formula; symmetry; theory; lowest zone-centre optic mode frequency (negative when imaginary) [cm^-1]
Ti₄VN₄; #87; DFT (PBEsol); 242.9